| formula | system | functional | remark | net spin moment (charge state -1) [μB] |
|---|---|---|---|---|
| C_Si–F complex near the interface between SiO2 and the polar faces of 4H-SiC | 3.2 Å from the SiO2/4H-SiC(0001) Si-face interface (interface 1), on the 4H-SiC side | hybrid DFT (HSE06) | one site in one model; its depth differs with its charge | 0.00 |